{"compound": "monoclinic NiCu₆Sn intermetallic", "space_group": "C2/m", "method": "r2SCAN", "mean atomic volume [Å³/atom]": 12.6}
{"compound": "trigonal lithium titanium vanadium sulfide (LiTiV₂S₄)", "space_group": "P3̄m1", "method": "r2SCAN", "mean atomic volume [Å³/atom]": 15.8}
{"compound": "triclinic Na₂FeAlMo₂O₁₀", "space_group": "P1̄", "method": "r2SCAN+U", "mean atomic volume [Å³/atom]": 12.1}
{"compound": "hexagonal TaZn intermetallic", "space_group": "P6₃/mmc", "method": "r2SCAN", "mean atomic volume [Å³/atom]": 15.5}
{"compound": "orthorhombic ordered Mg₀.₅Zn₂.₅Ir", "space_group": "Amm2", "method": "r2SCAN", "mean atomic volume [Å³/atom]": 14.0}
{"compound": "Mn3CoSb5", "space_group": "Cmc21", "method": "r2SCAN+rVV10", "mean atomic volume [Å³/atom]": 20.6}
{"compound": "triclinic copper niobium oxide (Cu₅NbO₄)", "space_group": "P1̄", "method": "r2SCAN", "mean atomic volume [Å³/atom]": 12.7}
{"compound": "tetragonal niobium molybdenum antimonide (Nb₅MoSb₂)", "space_group": "P4₂/mcm", "method": "r2SCAN", "mean atomic volume [Å³/atom]": 18.0}